Relaxed structures from a DFT study of interstitial Mn at the perfect 60° dislocation in Si (Fd-3m)

They can include metastable forms and reference structures, such as a clean host or a free molecule. Learned potentials proposed many of the starting structures, and made any amorphous part.

The defect in the perfect supercell (MnSi576, charge +1, net moment 4 μB), relaxed in r2SCAN:
577
Lattice="20.0042 -18.8602 0 20.0042 18.8602 0 0 0 15.3993" pbc="T T T"
Si 20.005 -16.5 0.001
Si 22.228 -15.716 0.001
Si 15.559 -13.356 0.001
Si 22.226 -13.359 0.001
Si 17.782 -12.571 0.001
Si 24.449 -12.575 0.001
Si 11.114 -10.215 0.001
Si 17.781 -10.214 0.001
Si 24.447 -10.218 0.001
Si 13.336 -9.429 0.001
Si 20.004 -9.43 0.001
Si 26.669 -9.433 0.002
Si 13.336 -7.072 0.001
Si 20.003 -7.073 0
Si 26.666 -7.076 0.002
Si 8.891 -6.287 0.001
Si 15.558 -6.287 0.001
Si 22.225 -6.287 0.001
Si 28.888 -6.29 0.005
Si 8.891 -3.93 0.001
Si 15.558 -3.93 0
Si 22.224 -3.93 0
Si 35.575 -3.937 0.02
Si 4.45 -3.143 0.001
Si 11.114 -3.144 0.001
Si 17.78 -3.144 0
Si 24.445 -3.142 0
Si 31.102 -3.133 0.02
Si 4.447 -0.786 0.001
Si 11.113 -0.787 0.001
Si 17.781 -0.787 0
Si 24.447 -0.785 0
Si 37.789 -0.782 0.004
Si 0.003 0.002 0.002
Si 6.669 -0.001 0.001
Si 13.336 -0.002 0.001
Si 20.003 0 0
Si 26.669 0.002 0
Si 33.341 0.008 0.006
Si 6.668 2.356 0.001
Si 13.336 2.355 0.001
Si 20.004 2.357 0
Si 26.671 2.359 0
Si 33.341 2.365 0.002
Si 8.89 3.141 0.001
Si 15.559 3.139 0.001
Si 22.226 3.143 0
Si 28.892 3.147 0
Si 35.565 3.148 0.002
Si 8.889 5.498 0.001
Si 15.561 5.495 0.004
Si 22.227 5.5 0.001
Si 28.895 5.504 0
Si 11.112 6.282 0.002
Si 17.782 6.286 0
Si 24.449 6.287 0
Si 31.117 6.289 0.001
Si 11.111 8.64 0.003
Si 17.783 8.644 0.001
Si 24.451 8.644 0.001
Si 13.334 9.422 0.007
Si 20.006 9.428 0.001
Si 26.673 9.43 0
Si 13.347 11.779 0.019
Si 20.004 11.785 0.002
Si 26.673 11.787 0.001
Si 15.563 12.57 0.009
Si 22.227 12.573 0
Si 22.233 14.93 0.004
Si 17.788 15.721 0.007
Si 18.894 -15.715 1.926
Si 18.893 -13.357 1.926
Si 25.56 -13.361 1.926
Si 14.448 -12.572 1.926
Si 21.116 -12.573 1.926
Si 14.447 -10.214 1.925
Si 21.114 -10.216 1.925
Si 27.781 -10.219 1.926
Si 10.002 -9.43 1.926
Si 16.67 -9.429 1.926
Si 23.337 -9.431 1.926
Si 10.002 -7.073 1.926
Si 16.669 -7.072 1.925
Si 23.335 -7.073 1.926
Si 30.004 -7.077 1.927
Si 12.225 -6.287 1.926
Si 18.892 -6.287 1.926
Si 25.557 -6.288 1.927
Si 32.225 -6.291 1.933
Si 5.558 -3.93 1.927
Si 12.225 -3.93 1.925
Si 18.891 -3.93 1.925
Si 25.557 -3.93 1.923
Si 32.236 -3.935 1.924
Si 7.781 -3.144 1.926
Si 14.447 -3.144 1.925
Si 21.113 -3.143 1.925
Si 27.78 -3.142 1.925
Si 34.454 -3.139 1.934
Si 1.114 -0.785 1.926
Si 7.78 -0.787 1.926
Si 14.447 -0.787 1.925
Si 21.114 -0.786 1.925
Si 27.781 -0.785 1.924
Si 34.455 -0.782 1.927
Si 3.336 0.001 1.926
Si 10.002 -0.002 1.926
Si 16.67 -0.002 1.925
Si 23.336 0.001 1.924
Si 30.003 0.003 1.925
Si 36.677 0.004 1.928
Si 3.334 2.358 1.926
Si 10.002 2.355 1.926
Si 16.67 2.356 1.926
Si 23.337 2.358 1.925
Si 30.006 2.361 1.924
Si 36.676 2.361 1.926
Si 5.557 3.143 1.926
Si 12.224 3.14 1.926
Si 18.892 3.143 1.925
Si 25.559 3.144 1.925
Si 32.228 3.147 1.927
Si 12.224 5.497 1.926
Si 18.893 5.5 1.925
Si 25.561 5.501 1.925
Si 32.229 5.504 1.926
Si 7.778 6.284 1.926
Si 14.447 6.281 1.927
Si 21.116 6.286 1.925
Si 27.783 6.288 1.925
Si 14.45 8.637 1.929
Si 21.117 8.643 1.926
Si 27.784 8.645 1.925
Si 9.999 9.426 1.927
Si 16.671 9.427 1.927
Si 23.339 9.43 1.925
Si 16.676 11.783 1.931
Si 23.339 11.787 1.925
Si 18.896 12.573 1.927
Si 25.561 12.573 1.925
Si 18.9 14.93 1.929
Si 21.121 15.718 1.927
Si 28.891 -6.289 3.85
Si 22.224 -3.93 3.849
Si 28.892 -3.932 3.847
Si 17.78 -3.144 3.85
Si 24.446 -3.143 3.847
Si 31.112 -3.14 3.838
Si 17.781 -0.788 3.85
Si 24.447 -0.785 3.849
Si 31.119 -0.782 3.847
Si 20.003 0 3.85
Si 26.669 0.002 3.848
Si 20.004 2.358 3.85
Si 26.671 2.359 3.849
Si 22.226 3.143 3.85
Si 28.893 3.146 3.848
Si 22.227 5.5 3.85
Si 28.895 5.503 3.849
Si 24.449 6.287 3.85
Si 24.45 8.644 3.85
Si 26.673 9.43 3.85
Si 20.005 -16.501 3.851
Si 22.228 -15.716 3.851
Si 15.559 -13.357 3.85
Si 22.226 -13.359 3.85
Si 17.782 -12.572 3.85
Si 24.449 -12.574 3.85
Si 11.114 -10.215 3.851
Si 17.781 -10.215 3.85
Si 24.448 -10.217 3.85
Si 13.336 -9.429 3.85
Si 20.004 -9.43 3.85
Si 26.67 -9.432 3.85
Si 13.336 -7.072 3.85
Si 20.003 -7.073 3.85
Si 26.669 -7.075 3.85
Si 8.89 -6.287 3.85
Si 15.558 -6.287 3.85
Si 22.225 -6.287 3.851
Si 8.892 -3.93 3.85
Si 15.558 -3.93 3.85
Si 35.569 -3.93 3.855
Si 4.447 -3.143 3.851
Si 11.114 -3.144 3.85
Si 4.447 -0.786 3.851
Si 11.114 -0.787 3.85
Si 37.789 -0.784 3.851
Si 0.003 0.002 3.851
Si 6.669 -0.001 3.85
Si 13.336 -0.002 3.85
Si 33.341 0.004 3.85
Si 6.668 2.356 3.85
Si 13.336 2.356 3.85
Si 33.341 2.361 3.851
Si 8.89 3.141 3.85
Si 15.558 3.141 3.851
Si 35.564 3.146 3.851
Si 8.889 5.499 3.85
Si 15.56 5.498 3.852
Si 11.112 6.283 3.85
Si 17.782 6.284 3.85
Si 31.118 6.288 3.851
Si 11.113 8.64 3.85
Si 17.784 8.641 3.851
Si 13.335 9.425 3.851
Si 20.006 9.429 3.851
Si 13.339 11.782 3.855
Si 20.008 11.786 3.851
Si 26.672 11.787 3.85
Si 15.559 12.573 3.852
Si 22.229 12.573 3.851
Si 22.229 14.93 3.852
Si 17.785 15.719 3.851
Si 32.238 -3.936 5.749
Si 18.894 -15.715 5.775
Si 18.893 -13.358 5.775
Si 25.56 -13.36 5.775
Si 14.447 -12.572 5.775
Si 21.116 -12.573 5.775
Si 14.447 -10.215 5.775
Si 21.114 -10.216 5.775
Si 27.781 -10.219 5.775
Si 10.002 -9.43 5.775
Si 16.67 -9.43 5.775
Si 23.337 -9.431 5.775
Si 10.002 -7.072 5.775
Si 16.669 -7.072 5.775
Si 23.337 -7.073 5.776
Si 30.003 -7.077 5.774
Si 12.224 -6.287 5.775
Si 18.892 -6.287 5.775
Si 25.56 -6.288 5.775
Si 32.225 -6.292 5.777
Si 5.56 -3.93 5.774
Si 12.225 -3.93 5.775
Si 18.891 -3.93 5.774
Si 25.554 -3.931 5.772
Si 7.782 -3.144 5.775
Si 14.447 -3.144 5.775
Si 21.113 -3.143 5.774
Si 27.774 -3.141 5.766
Si 34.455 -3.138 5.777
Si 1.113 -0.785 5.775
Si 7.78 -0.787 5.775
Si 14.447 -0.787 5.775
Si 21.114 -0.786 5.774
Si 27.78 -0.784 5.774
Si 34.455 -0.782 5.774
Si 3.336 0.001 5.775
Si 10.003 -0.001 5.775
Si 16.67 -0.003 5.774
Si 23.336 0.001 5.774
Si 30.001 0.007 5.767
Si 36.677 0.004 5.774
Si 3.334 2.358 5.775
Si 10.002 2.356 5.775
Si 16.671 2.354 5.774
Si 23.337 2.358 5.774
Si 30.005 2.364 5.773
Si 36.675 2.361 5.775
Si 5.557 3.143 5.775
Si 12.224 3.141 5.775
Si 18.892 3.142 5.775
Si 25.559 3.144 5.774
Si 32.229 3.144 5.776
Si 12.225 5.498 5.775
Si 18.894 5.5 5.775
Si 25.561 5.501 5.774
Si 32.23 5.502 5.776
Si 7.778 6.285 5.775
Si 14.447 6.284 5.776
Si 21.116 6.285 5.775
Si 27.783 6.288 5.774
Si 14.449 8.643 5.774
Si 21.118 8.642 5.774
Si 27.784 8.645 5.775
Si 9.999 9.426 5.774
Si 16.671 9.427 5.775
Si 23.34 9.429 5.775
Si 16.676 11.783 5.771
Si 23.339 11.786 5.775
Si 18.896 12.573 5.775
Si 25.562 12.573 5.776
Si 18.894 14.93 5.774
Si 21.117 15.718 5.776
Si 31.081 -3.117 7.627
Si 20.005 -16.501 7.7
Si 22.228 -15.716 7.7
Si 15.559 -13.357 7.7
Si 22.226 -13.359 7.7
Si 17.782 -12.572 7.7
Si 24.449 -12.574 7.7
Si 11.113 -10.215 7.7
Si 17.781 -10.215 7.7
Si 24.447 -10.217 7.7
Si 13.336 -9.429 7.7
Si 20.003 -9.43 7.7
Si 26.67 -9.432 7.699
Si 13.336 -7.072 7.7
Si 20.002 -7.073 7.7
Si 26.67 -7.075 7.702
Si 8.891 -6.287 7.7
Si 15.558 -6.287 7.7
Si 22.225 -6.287 7.699
Si 28.895 -6.291 7.699
Si 8.892 -3.93 7.7
Si 15.558 -3.93 7.7
Si 22.223 -3.93 7.699
Si 28.873 -3.935 7.695
Si 35.565 -3.938 7.7
Si 4.451 -3.143 7.699
Si 11.114 -3.144 7.7
Si 17.781 -3.144 7.7
Si 24.445 -3.142 7.697
Si 4.447 -0.786 7.7
Si 11.113 -0.787 7.7
Si 17.781 -0.787 7.7
Si 24.447 -0.785 7.699
Si 31.116 -0.763 7.696
Si 37.788 -0.783 7.698
Si 0.003 0.002 7.699
Si 6.67 0 7.7
Si 13.336 -0.002 7.7
Si 20.003 0 7.699
Si 26.669 0.002 7.699
Si 33.344 0.001 7.7
Si 6.668 2.357 7.7
Si 13.336 2.355 7.699
Si 20.004 2.357 7.7
Si 26.671 2.359 7.699
Si 33.342 2.36 7.702
Si 8.891 3.142 7.7
Si 15.559 3.137 7.698
Si 22.226 3.143 7.7
Si 28.892 3.147 7.698
Si 35.564 3.146 7.7
Si 8.889 5.499 7.7
Si 15.562 5.493 7.696
Si 22.227 5.5 7.7
Si 28.894 5.504 7.699
Si 11.112 6.283 7.699
Si 17.782 6.285 7.701
Si 24.449 6.287 7.7
Si 31.117 6.288 7.7
Si 11.111 8.641 7.698
Si 17.784 8.644 7.699
Si 24.451 8.644 7.7
Si 13.332 9.428 7.698
Si 20.007 9.428 7.7
Si 26.673 9.43 7.7
Si 13.345 11.788 7.7
Si 20.005 11.785 7.699
Si 26.673 11.787 7.7
Si 15.563 12.57 7.694
Si 22.228 12.573 7.701
Si 22.235 14.93 7.696
Si 17.782 15.722 7.698
Si 18.893 -15.716 9.625
Si 18.892 -13.358 9.625
Si 25.56 -13.359 9.625
Si 14.447 -12.571 9.625
Si 21.115 -12.574 9.625
Si 14.447 -10.214 9.625
Si 21.113 -10.216 9.625
Si 27.781 -10.216 9.625
Si 10.002 -9.43 9.625
Si 16.67 -9.429 9.625
Si 23.336 -9.431 9.625
Si 10.002 -7.072 9.625
Si 16.669 -7.072 9.625
Si 23.334 -7.074 9.624
Si 30.006 -7.07 9.632
Si 12.225 -6.287 9.625
Si 18.892 -6.287 9.625
Si 25.556 -6.287 9.624
Si 32.237 -6.284 9.626
Si 5.559 -3.93 9.625
Si 12.225 -3.93 9.625
Si 18.891 -3.93 9.624
Si 25.553 -3.93 9.623
Si 32.157 -3.878 9.561
Si 34.452 -3.151 9.626
Si 7.781 -3.144 9.625
Si 14.447 -3.144 9.625
Si 21.113 -3.143 9.624
Si 27.774 -3.14 9.623
Si 1.115 -0.783 9.623
Si 7.78 -0.787 9.625
Si 14.447 -0.787 9.625
Si 21.114 -0.786 9.624
Si 27.779 -0.783 9.624
Si 34.449 -0.786 9.633
Si 3.338 0.001 9.625
Si 10.002 -0.002 9.625
Si 16.67 -0.002 9.625
Si 23.336 0.001 9.624
Si 30 0.008 9.623
Si 36.674 0.001 9.621
Si 3.335 2.359 9.625
Si 10.001 2.355 9.625
Si 16.671 2.355 9.624
Si 23.337 2.358 9.624
Si 30.004 2.365 9.623
Si 36.673 2.36 9.625
Si 5.558 3.144 9.625
Si 12.224 3.139 9.624
Si 18.893 3.142 9.625
Si 25.559 3.145 9.624
Si 32.228 3.147 9.624
Si 12.223 5.496 9.623
Si 18.894 5.499 9.625
Si 25.561 5.502 9.624
Si 32.229 5.505 9.625
Si 7.78 6.286 9.624
Si 14.45 6.271 9.621
Si 21.116 6.285 9.625
Si 27.783 6.288 9.624
Si 14.46 8.627 9.604
Si 21.118 8.642 9.624
Si 27.784 8.645 9.625
Si 10.001 9.43 9.621
Si 16.675 9.428 9.627
Si 23.34 9.429 9.625
Si 16.668 11.789 9.618
Si 23.34 11.786 9.625
Si 18.896 12.569 9.627
Si 25.562 12.573 9.625
Si 18.913 14.925 9.604
Si 21.131 15.72 9.621
Si 20.007 -16.497 11.55
Si 22.23 -15.715 11.55
Si 15.559 -13.355 11.55
Si 22.226 -13.358 11.55
Si 17.782 -12.572 11.55
Si 24.449 -12.574 11.55
Si 11.113 -10.215 11.55
Si 17.781 -10.215 11.55
Si 24.446 -10.217 11.55
Si 13.336 -9.429 11.55
Si 20.004 -9.43 11.55
Si 13.336 -7.072 11.55
Si 20.002 -7.073 11.55
Si 26.662 -7.076 11.55
Si 15.558 -6.287 11.55
Si 22.225 -6.287 11.55
Mn 33.356 -4.726 11.522
Si 15.558 -3.93 11.55
Si 22.223 -3.93 11.549
Si 28.873 -3.938 11.549
Si 11.114 -3.144 11.55
Si 17.781 -3.144 11.55
Si 24.445 -3.142 11.549
Si 31.075 -3.113 11.533
Si 11.114 -0.787 11.55
Si 17.781 -0.787 11.55
Si 24.446 -0.785 11.549
Si 31.118 -0.763 11.549
Si 37.791 -0.764 11.55
Si 0.011 0.007 11.55
Si 13.336 -0.002 11.55
Si 20.003 0 11.549
Si 26.668 0.003 11.549
Si 6.667 2.356 11.55
Si 13.336 2.355 11.55
Si 20.004 2.357 11.55
Si 26.67 2.36 11.549
Si 8.89 3.139 11.55
Si 15.559 3.139 11.55
Si 22.226 3.143 11.549
Si 28.892 3.147 11.549
Si 8.886 5.496 11.55
Si 15.561 5.496 11.55
Si 22.227 5.5 11.55
Si 28.894 5.504 11.549
Si 11.11 6.274 11.55
Si 24.449 6.287 11.55
Si 31.117 6.288 11.55
Si 11.094 8.631 11.55
Si 24.451 8.644 11.55
Si 13.339 9.345 11.544
Si 20.007 9.427 11.55
Si 26.673 9.43 11.55
Si 15.554 12.576 11.543
Si 17.862 15.742 11.544
Si 26.669 -9.433 11.55
Si 8.891 -6.287 11.55
Si 28.883 -6.291 11.55
Si 8.892 -3.93 11.55
Si 35.653 -3.878 11.583
Si 4.449 -3.143 11.55
Si 4.446 -0.786 11.55
Si 6.669 -0.001 11.55
Si 33.34 0.012 11.551
Si 33.34 2.368 11.55
Si 35.565 3.148 11.55
Si 17.783 6.284 11.55
Si 17.785 8.641 11.551
Si 13.318 11.685 11.582
Si 20.008 11.784 11.551
Si 26.673 11.787 11.55
Si 22.23 12.572 11.55
Si 22.232 14.929 11.55
Si 18.896 -15.713 13.476
Si 18.894 -13.356 13.475
Si 25.558 -13.362 13.475
Si 14.448 -12.572 13.475
Si 21.116 -12.572 13.475
Si 14.447 -10.214 13.475
Si 21.114 -10.215 13.475
Si 27.777 -10.222 13.475
Si 10.002 -9.43 13.475
Si 16.67 -9.429 13.475
Si 23.337 -9.43 13.475
Si 10.002 -7.072 13.475
Si 16.669 -7.072 13.475
Si 23.335 -7.073 13.475
Si 29.984 -7.081 13.474
Si 12.225 -6.287 13.475
Si 18.892 -6.287 13.475
Si 25.557 -6.287 13.476
Si 32.211 -6.331 13.505
Si 5.559 -3.93 13.475
Si 12.225 -3.93 13.475
Si 18.891 -3.93 13.475
Si 25.554 -3.93 13.474
Si 32.217 -3.92 13.498
Si 7.781 -3.144 13.475
Si 14.447 -3.144 13.475
Si 21.113 -3.143 13.474
Si 27.774 -3.14 13.475
Si 34.487 -3.11 13.507
Si 1.114 -0.784 13.477
Si 7.78 -0.787 13.475
Si 14.447 -0.787 13.475
Si 21.114 -0.786 13.474
Si 27.779 -0.783 13.473
Si 34.452 -0.761 13.475
Si 3.337 0.001 13.475
Si 10.002 -0.002 13.475
Si 16.67 -0.002 13.475
Si 23.336 0.001 13.474
Si 30 0.007 13.475
Si 36.679 0.009 13.479
Si 3.334 2.358 13.475
Si 10.001 2.355 13.475
Si 16.671 2.355 13.475
Si 23.337 2.358 13.474
Si 30.004 2.365 13.474
Si 36.677 2.366 13.476
Si 5.557 3.142 13.475
Si 12.224 3.139 13.475
Si 18.892 3.142 13.475
Si 25.559 3.144 13.474
Si 32.228 3.147 13.476
Si 12.223 5.497 13.477
Si 18.894 5.499 13.475
Si 25.561 5.502 13.475
Si 32.229 5.505 13.475
Si 7.777 6.282 13.476
Si 14.449 6.274 13.477
Si 21.116 6.285 13.475
Si 27.783 6.288 13.475
Si 14.457 8.632 13.491
Si 21.118 8.643 13.475
Si 27.784 8.645 13.475
Si 9.996 9.423 13.479
Si 16.674 9.43 13.473
Si 23.34 9.429 13.475
Si 16.665 11.791 13.478
Si 23.34 11.786 13.475
Si 18.893 12.57 13.473
Si 25.562 12.573 13.475
Si 18.907 14.926 13.491
Si 21.127 15.719 13.477
Si 28.884 -3.934 15.396
Si 31.119 -0.774 15.396
